## ZrPo in P63/mmc, (10-10) surface, 9.8 Å film
PET-MAD-S 1.6 (machine-learned potential) results
surface energy σ: 0.55 J m-2

## lanthanum lutetium oxide LaLuO3 in P63/mmc
GGA-PBEsol results
compression modulus: 139 GPa

## Ag3SiF7 in Cm, Ga dopant on a Si site (Ga_Si), 1 out of 4
GGA-PBEsol results
lattice constant a: 8.494 angstrom
cell parameter along the b axis: 7.133 angstrom
lattice constant c: 5.745 angstrom
average distance from the dopant site to its 6 nearest neighbors: 1.910 angstrom
atomic volume change ΔΩ/Ω0: -1.224 %

## BaVS2O8 in R-3
GGA-PBEsol results
largest local magnetic moment (spin contribution): 2.365 μB

## Sb2InSe4Cl in P-1
GGA-PBEsol results
lattice constant a: 3.970 angstrom
lattice constant c: 8.487 angstrom
mass density: 5.775 g cm⁻³
avg. NN distance rNN: 2.757 angstrom
Se–neighbour distance averaged over the 3 closest atoms: 2.740 angstrom

## intermetallic ZrFe5Ga7 in Cm
r²SCAN results
average DOS within approximately ±0.4 eV of the Fermi level: 0.445 states/eV per atom
spin polarisation near the Fermi level: -21.04 %
largest local magnetic moment (spin contribution): 2.720 μB

## intermetallic LaAg4Sn in F-43m, neutral antisite Sn on the Ag sublattice (Sn_Ag), 24-atom simulation cell
HSE results
average DOS within approximately ±0.4 eV of the Fermi level: 0.383 states/eV per atom

## Zr5SnGe2 in Fmmm, Al substituting for Ge, 1 in 8
OFR2 results
average DOS within approximately ±0.4 eV of the Fermi level: 0.975 states/eV per atom